Computed values

optB88-vdW//rev-vdW-DF2 run on Langmuir–Hinshelwood step MoBr4* + Si* → MoBr3* + SiBr* on Si-precovered (17.7 Si per nm²), Si-terminated Mo3Si(110), A = 1.35 nm² (remark: this method puts whole depositions too far uphill; the surface itself rearranges; an adsorbed state may be short-lived; the search may have missed a lower arrangement of the layer) finished: ΔE_rxn (species adsorbed separately) = -1.20 eV